Formula & Symmetry & Case & Theory & Result \\
\hline
MgAlB$_4$ & #71 & Ga$_{Al}$ defect, sublattice concentration 1/4 & DFT-r2SCAN & substitution energy 1.53 eV \\
Ge$_{11}$Si$_4$C & #6 & - & rev-vdW-DF2 & density of states within about 0.4 eV of the Fermi level 0.088 states/eV per atom \\